{"compound": "Sn2CaS3", "space_group": "P-3m1, trigonal", "method": "r2SCAN", "CBM effective mass [m₀]": 0.24}
{"compound": "Cd2Zn2SSe3", "space_group": "Amm2", "method": "PBEsol", "remark": "doubtful", "ε(0)": 10.7}
{"compound": "GaRhRuTa", "space_group": "F-43m, cubic", "method": "PBEsol", "remark": "without LO-TO splitting", "ω_max(Γ) [cm-1]": 190}
{"compound": "VTa5", "space_group": "P4/mmm, tetragonal", "method": "PBEsol", "bulk elastic modulus [GPa]": 204}
{"compound": "GaMn2C", "space_group": "C2/m, monoclinic", "method": "PET-OMat-S (machine-learned potential)", "lowest Γ-point phonon frequency excluding acoustic modes (imaginary reported as negative) [cm-1]": 104.4}
{"compound": "ScInN2", "space_group": "Pmmn", "method": "PBEsol", "CBM effective mass [m₀]": 0.82}
{"compound": "PdPt5", "space_group": "Cmmm, orthorhombic", "method": "PBEsol", "enthalpy of formation [eV/atom]": -0.02}
{"compound": "WF5", "space_group": "C2/c", "method": "r2SCAN+rVV10", "lowest Γ-point phonon frequency excluding acoustic modes (imaginary reported as negative) [cm-1]": 65.45}
{"compound": "AuSrAs", "space_group": "P6_3/mmc, hexagonal", "method": "HSE06", "lowest Γ-point phonon frequency excluding acoustic modes (imaginary reported as negative) [cm-1]": 50.65}
{"compound": "ordered Ga0.6In0.4Bi", "space_group": "I-4m2, tetragonal", "system": "+2.4% biaxial strain in the (100) plane, other dimensions held", "method": "PBEsol", "lowest Γ-point phonon frequency excluding acoustic modes (imaginary reported as negative) [cm-1]": 25.41}
{"compound": "VCsTe2", "space_group": "C2/c, monoclinic", "method": "r2SCAN", "average volume per atom [Å³/atom]": 41.5}
{"compound": "YNaSeTe", "space_group": "R3m, rhombohedral", "method": "PET-MAD-S 1.6+D3(BJ) (machine-learned potential)", "average volume per atom [Å³/atom]": 27.7}
{"compound": "AlBi3S6", "space_group": "R3m, rhombohedral", "method": "r2SCAN+D3(BJ)", "hole effective mass (harmonic mean over directions) [m₀]": 0.780}
{"compound": "Al2In3P3Sb2", "space_group": "R3m, rhombohedral", "method": "r2SCAN", "lowest Γ-point phonon frequency excluding acoustic modes (imaginary reported as negative) [cm-1]": 30.76}
{"compound": "molybdenum monocarbide (MoC)", "space_group": "Cmcm, orthorhombic", "method": "HSE12", "lowest Γ-point phonon frequency excluding acoustic modes (imaginary reported as negative) [cm-1]": 134.3}
{"compound": "Al7AuSr2", "space_group": "P-4m2, tetragonal", "method": "PBEsol", "enthalpy of formation [eV/atom]": -0.33}